Simulation summary

At the PET-OMat-S+D3(BJ) (machine-learned potential) level, a sheet of Hf2ZrS6 (space group C2/m) (2 layers) shows a cleaving energy of 0.43 J m⁻².
According to PET-OMAD-S+D3(BJ) (machine-learned potential), an ultrathin sheet of PbSnBr₆ (space group R3) (2 layers thick) has a cleaving energy of 0.29 J m⁻².
At the LDA level, an ultrathin sheet of Ni₂SbTe₂ (space group P6₃/mmc) (1L) shows a cleaving energy of 0.40 J m⁻².
At the PBE+D3(BJ) level, an ultrathin sheet of PtPBr (space group P3m1) (1L) shows a cleaving energy of 0.39 J m⁻².